monoclinic Ti2ZrNbSi8 [Cm]; DFT (PBEsol); lattice constant a 7.114 Å; lattice constant b 7.193 Å; lattice constant c 7.105 Å